Calculated properties

At the r²SCAN+rVV10 level, monoclinic Y6SbTe2Se3 in C2/m, no. 12 shows a states at the Fermi level per eV per atom of its element (Y 4d) of 0.65, a states at the Fermi level per eV per atom of its element (Sb 5s) of 0.005, a states at the Fermi level per eV per atom of its element (Sb 5p) of 0.10, a states at the Fermi level per eV per atom of its element (Te 5s) of 0.005, a states at the Fermi level per eV per atom of its element (Te 5p) of 0.077 and a states at the Fermi level per eV per atom of its element (Se 4p) of 0.045.
At the r²SCAN+U level, triclinic ZnCoGe2O6 in P-1, no. 2 shows a shear modulus of 51.8 GPa, a Young's modulus of 134 GPa, a Poisson ratio of 0.30, a density of 5.43 g/cm³, a hydrostatic bulk modulus of 93.7 GPa and a universal anisotropy index of 1.4.